When K2PdSe2 (Cmc21) (on the lattice of K2PdS2) is calculated with r2SCAN, the lowest zone-center optical phonon frequency (negative if imaginary) is 20.64 cm⁻¹, the ⟨ε_∞⟩ is 5.805 and the direction-averaged n(0) is 2.409.